Computed values

4H-SiC, defect pair of silicon-site magnesium and carbon-site phosphorus, 4H polytype, charge 0, spin 1/2, on the quasi-cubic site of C and the quasi-cubic site of Si, about Cs symmetry, nucleus: Si with 4 C at 1.85 to 1.89 Å, 1.85 Å from the atom with the most spin, mean of 2 alike by PBEsol on HSE06 geometries -> Voronoi spin population of the atom 0.006 electrons
the reaction H2O* + Cl* → HCl* + OH* on Si/Ti-terminated Ti5Si3(0001) by rev-vdW-DF2 (remark: this method missed its lab check; the program warned about an electronic state) -> activation barrier with respect to the separately adsorbed reactants 1.29 eV
ordered Hf0.5Zr0.5O2 in Cmmm, orthorhombic, zirconium-site manganese by DD-RSH-CAM (remark: less sure for a partly filled d or f shell; a charge may not be stable; this method missed its lab check) -> acceptor level (−/0) above Ev 1.74 eV, acceptor level (−/0) below Ec 4.78 eV
hydroxylated (001) surface of anatase TiO2 with 4.7 terminal OH groups per nm², C atom (in C11H19O2Ti; bonded to 3 H and C; 2.1 Å above the adsorbate-free surface's top heavy atom; one of 2 alike) of the adsorbed product of the step O-Ti(C5Me5)(OMe)2* + H2O → O-Ti(C5Me5)(OH)(OMe)* + MeOH (earlier: Ti(C5Me5)(OMe)3 binds at O-H and loses OMe as MeOH), θ = 0.78 nm⁻² by PBEsol ΔSCF on r2SCAN+rVV10 geometries (remark: its lab check passed, but had no case like this; the real surface's full reconstruction is left out; the product may have lower forms) -> C 1s core-level binding energy (CLBE, from the surface's pre-adsorption vacuum level, aligned to one measured peak) 290.42 eV
GaInZnO4 in R3m, rhombohedral, indium-site barium, ordered approximant, net defect charge -1 e by HSE06 (remark: its small supercell probably lowers the symmetry) -> Ba–O distance to the 3 nearest O neighbors 2.48 angstrom, spring constant along the Ba–O axis for each of the 3 nearest O atoms 4.8 eV/Å², d(Ba–O) for the 4th nearest O atom 2.56 angstrom, Ba–O stretching force constant for the 4th nearest O atom 3.0 eV/Å², interatomic distance r between Ba and its 5th–6th closest O atoms 2.58 angstrom, bond-stretching force constant k between Ba and its 5th through 6th closest O atoms 2.9 eV/Å²
silicon vacancy near the interface between SiO2 and Si(001) in model 3, Si side of interface 1, 7.6 Å in, site bound to 4 Si by HISS (remark: one site in one model; the same calculation in HSE06 missed its lab check) -> +1/0 trap level above the silicon valence band edge 0.45 eV, 0/-1 trap level above the silicon valence band edge 0.84 eV, -1/-2 trap level above the silicon valence band edge 1.30 eV
β-Si3N4(0001) with surface densities of 6.0 nm⁻² for NH2 and 6.0 nm⁻² for NH, band of the twist of NH2 bonded to Hf and Si (the higher in wavenumber of 2 such; one mode per cell) at the reacting site after the step N-H* + N-HfCl3* → (N)2HfCl2* + HCl (earlier: HfCl4 binds at N-H and loses Cl as HCl), 1.5 nm² supercell by GGA-PBEsol (remark: not checked against measurements; another conformer than in r2SCAN+rVV10; the product may have lower forms) -> out-of-plane IR intensity per cell 10 km/mol
the transition state for diffusion of S into the Al/Rh-terminated RhAl(110) surface, 1.3 S atoms/nm², between its most stable site on the surface and that 2.15 to 4.3 Å deep by rev-vdW-DF2 (remark: the saddle leads to a state with a displaced host atom) -> maximum relaxation distance of any host atom 0.99 angstrom, elastic energy of the host crystal 4.39 eV
perovskite-type KTaO3, (110) film at +2% biaxial strain, space group Cmm2, pseudocubic axes a ≤ b by GGA-PBEsol (remark: the same calculation in PBEsol on the r2SCAN+rVV10 structure missed its lab check) -> optical relative permittivity parallel to a 5.39, ε^∞_bb 5.39, c-axis electronic dielectric constant 5.01
magnesium-doped HfO2, monoclinic P21/c polymorph, 6.25% cation-site substitution, 3.12% of O sites vacant as compensation, in-plane lattice fixed to the polar phase's (111) plane at 0% biaxial strain, most stable orientation of this phase, one Hf30Mg2O62 special quasirandom structure by LDA (remark: not checked against measurements; the monoclinic phase is strongly distorted) -> energy above the polar Pca2_1 film 41.9 meV per formula unit
diffusion of the pair of substitutional S and a vacancy on Al sites along the (101)[010] symmetric tilt grain boundary in θ-CuAl2 by RPBE (remark: not checked against measurements; a path might leave an antisite behind; a lower structure of the clean boundary exists) -> diffusion barrier along [010] 0.98 eV, diffusion barrier along [-101] 0.98 eV, migration barrier along the easiest direction, referenced to bulk 0.18 eV, migration barrier in the easiest direction minus the bulk's, plus the segregation energy -0.32 eV
a single Al adatom at a close-packed step of Ir(100) by transition-state theory on RPBE with r2SCAN+rVV10's prefactor (remark: the same calculation in r2SCAN+rVV10 missed its lab check on barriers; the prefactor is assumed, and may be tenfold off) -> exchange rate per path for step descent at 25 °C 1.4e-12 s⁻¹, exchange rate per path for step descent at 100 °C 1.3e-07 s⁻¹, exchange rate per path for step descent at 250 °C 0.062 s⁻¹, exchange rate per path for step descent at 400 °C 87 s⁻¹